formula  space group  case  lab value  method  remark  result
Ru₂CuAl₆  C2/c  -  -  AM05  -  DOS within ~0.4 eV of EF 0.473 states/eV per atom
NbMoSeTe3  P-6m2  -  -  TASK  -  DOS within ~0.4 eV of EF 0.509 states/eV per atom
BaPbHgO2Br2  Cm  -  -  GW (G0W0@r²SCAN)  -  theoretical direct band gap 4.259 eV
C₂As₂F₁₂N₂Te₄  P2₁/c  P = 2 GPa  -  rVV10  doubtful  hole eff. mass (directional harmonic avg.) 2.184 m_0
orthopyroxene MgGeO₃  -  (001) plane strained biaxially by -0.75%  -  HSE06  -  first-shell O bond distance (max.) 1.801 Å; strain perpendicular to the (001) plane 0.637 %
AgVS₂  P6₃/mmc  -  -  PBEsol  -  E_form -0.68 eV atom⁻¹
B₅P₂Bi₂Sb  R3m  -  -  PBEsol  -  atomic volume 16.1 Å³ per atom
Nb7Co  Pm-3  -  -  LDA  -  theoretical E_gap 0.00 eV
LiScTaCoCu2Al3  Pm  -0.8% biaxial strain in the (001) plane  -  r²SCAN+SOC  -  DOS within ~0.2 eV of EF 0.649 states/eV per atom
VFeAs₂  Pmc2₁  parallel spins  -  LDA  -  total magnetic moment per atom 0.24 μB/atom
Nb₁₀FeCo  I4/mmm  -  -  vdW-DF2  -  total magnetic moment per atom 0.07 μB/atom
Pd₄AuCuSn₂  Pmmm  (001) plane strained biaxially by -1.5%  -  PBEsol  -  atomic volume 15.7 Å³ per atom
WZ AlAs  -  [0001] axis strained by +2%, remaining dimensions unchanged  unstrained AlAs (sphalerite, F-43m): electronic permittivity 8.16 (extrapolated to high frequency); unstrained AlAs (zincblende, F-43m): refractive index 3.178 (at 573 nm)  PBEsol  -  softest optical mode frequency at q = 0 (negative if unstable) 70.48 cm⁻¹; mean clamped-ion dielectric constant 9.660; n_avg (long-wavelength limit, mean over directions) 3.108
Fe₃Se  Cmcm  -  -  optB88-vdW  -  theoretical E_gap 0.00 eV
WRe₄Al  F-43m  -  -  r²SCAN  -  E_form 0.29 eV atom⁻¹
TiMnSb  P4/nmm  -  -  RPA@r²SCAN  -  E_form -0.36 eV atom⁻¹
C15 ScNi₂  -  -  -  PBEsol  without LO-TO splitting  highest optical phonon frequency at Γ 342 cm⁻¹
In₂F₃  C2/m  (001) plane strained biaxially by +1.5%  -  HSE06  -  theoretical direct band gap 2.971 eV; E_strain 1.078 meV atom⁻¹; average in-plane normal stress (+ tensile, − compressive) 0.700 GPa
Mg₂CdZnTe₄  I-42m  -  -  HSE06  -  theoretical direct band gap 2.419 eV
CrV₂WN₄  P-6m2  uniaxial strain ε = -3% along [0001]  -  r²SCAN  -  average transverse strain 0.666 %
Ni2In  Cmcm  -1.5% uniaxial strain along [100]  -  r²SCAN  -  first-shell Ni bond distance (max.) 2.887 Å; average transverse strain 0.672 %
Hf₄PtGa  I422  -  -  r²SCAN  -  E_form -0.62 eV atom⁻¹
YSc₂Pd₃  P4/mmm  (001) plane strained biaxially by -0.8%  -  r²SCAN  -  DOS within ~0.2 eV of EF 0.607 states/eV per atom; average in-plane normal stress (+ tensile, − compressive) -1.537 GPa
Hg₂SiSe₄  I-42m  -  -  SG4  -  conduction-band effective mass 0.11 m_0